## Al2PAs [R3m], (11-20) surface, 5.9 Å film
DFT-PBEsol results
EA: 5.2 eV

## InGa5Se3S3, 2D slab
DFT-PBEsol results
remark: doubtful
E_vac − E_VBM: 6.0 eV

## AlN (aluminum nitride), neutral point defect V_Al, 36-site supercell
PBE+D3(BJ) results
cell spin magnetic moment: 3.001 μB
largest local spin magnetic moment μ_spin: 0.417 μB

## Hf3Zr3Al2N2 (hafnium zirconium aluminum nitride) [Amm2]
DFT-PBE results
remark: doubtful: it includes the strain energy of another functional's geometry
formation energy from the elements: -1.0 eV atom⁻¹

## LiBO2 [P21/c], point defect Cl_O (4-fold site), 1 out of 16
DFT (LDA) results
cell spin magnetic moment: 1 μB
largest local spin magnetic moment μ_spin: 0.109 μB

## Ta3MoWC5 (tantalum molybdenum tungsten carbide) [Imm2]
PW91 results
density of electronic states g(E) within roughly 0.4 eV on either side of the Fermi level: 0.430 states/eV per atom

## MgTe (magnesium telluride) [F-43m], neutral point defect V_Te, 32-atom supercell, Mg-rich conditions
DFT (LDA) results
defect formation energy: 1.8 eV

## NiAl2In [P2/m]
DFT-PBE results
density ρ: 5.566 g/cm^3
mean distance to the closest neighbouring atom: 2.631 angstrom
cell parameter a: 5.269 angstrom
unit-cell edge length b: 3.073 angstrom
lattice parameter c: 8.566 angstrom
∠(a, c) of the conventional cell: 101.9 °